First-principles data

compound & system & functional & remark & mean cation Bader charge in cation layer 7 (counted from the face with the higher vacuum level) [e] & mean cation Bader charge in cation layer 8 (counted from the face with the higher vacuum level) [e] \\
\hline
a free-standing (100) film of 8 cation layers cut from tetragonal (P42/nmc) HfO2 & indexed on a 3.6 × 3.6 × 5.2 Å cell, with 3 × (O added as a peroxide) on each face per 37 Å² cell & r2SCAN+rVV10 & not checked against measurements; it may have no barrier to the lower form; only metastable & 2.65 & 2.62 \\
a free-standing (100) film of 8 cation layers cut from tetragonal (P42/nmc) ZrO2 & indexed on a 3.6 × 3.6 × 5.2 Å cell, with 3 × (O replaced by NH) on each face per 37 Å² cell & r2SCAN+rVV10 & not checked against measurements; it may have no barrier to the lower form; sensitive to the arrangement of H; only metastable & 2.61 & 2.53 \\
free-standing (101) slab of nonpolar orthorhombic (Pbcn) Hf$_{0.5}$Zr$_{0.5}$O$_2$ with 8 cation layers & hkl relative to a 4.9 Å × 5.7 Å × 5.2 Å cell, alternating Hf and Zr cation planes, unpassivated & r2SCAN+rVV10 & not checked against measurements; it may have no barrier to the lower form; only metastable & 2.66 & 2.59 \\